First-principles data

Mn incorporated on the Fe sublattice in Fe$_2$B (I4/mcm, No. 140) (25% Mn doping) was studied in r2SCAN, where its mean density of states in a window of roughly ±0.4 eV centred on E$_F$ equals 0.513 states/eV per atom, its spin polarization P close to the Fermi level equals -25.93 %, its net spin magnetisation per cell equals 9.71 μB and its maximum spin magnetic moment on a single atom equals 2.805 μB.
Pb$_4$AuPd (I422, No. 97) was studied in r2SCAN, where its mean density of states in a window of roughly ±0.4 eV centred on E$_F$ equals 0.435 states/eV per atom.
Within PBEsol, the Ti$_2$HfN$_3$ (110) surface (I4/mmm, No. 139) (4.3 Å thin film) is found to have a workfunction of 2.61 eV.
A freestanding sheet of 1T-HfSe$_2$ (P$\bar{3}$m1, No. 164) (4L) was studied in PBE+D3(BJ), where its valence band maximum below the vacuum level equals 5.43 eV.